Simulation summary

According to HSE06, the (010) surface of Nb2PS10 (space group P21212) (ending in S over 4 S, from the bulk band edges) has an ionisation energy of 6.43 eV.